{"compound": "ordered Ge0.125Si0.875", "space_group": "R-3m, no. 166", "system": "silicon-site magnesium (next to 6 Si), 1/28 substitution", "method": "SCAN", "energy of substitution [eV]": -0.13}
{"compound": "HgO2Rb2", "space_group": "I4/mmm, no. 139", "system": "(110)-oriented surface, film 11.6 angstroms in thickness", "method": "HSE12s+SOC", "theoretical energy gap [eV]": 3.68}
{"compound": "Pb2Se5Sn4Te", "space_group": "P3m1, no. 156", "system": "tin-site gold (site 2 of 4), 1/12 substitution", "method": "DFT (PBEsol)", "energy of substitution [eV]": 1.50}
{"compound": "Al5Co6Ta", "space_group": "Cmmm, no. 65", "system": "neutral aluminum monovacancy (site 3 of 3), supercell of 36 atoms", "method": "DFT (PBEsol)", "DOS within ~0.4 eV of EF [states/eV per atom]": 0.614, "degree of spin polarisation around EF [%]": 7.71, "net spin magnetization integrated over the cell [μB]": 1.96, "largest on-site spin moment [μB]": 0.290}